Calculated properties

Task: estimate the r²SCAN+rVV10 result for polar orthorhombic (Pca21) HfO2 with Al on 12.5% of the cation sites and compensating vacancies on 3.12% of the O sites, with the dopants filling adjacent cation planes in turn, normal to the polar phase's b axis (stress-free, Hf28Al4O62 cell, uniform polarization reversal through the tetragonal structure) (remark: the tetragonal structure is distorted).
Answer: volume per cation site (at the transition state) 32.91 Å³ and calculated band gap (at the transition state) 4.24 eV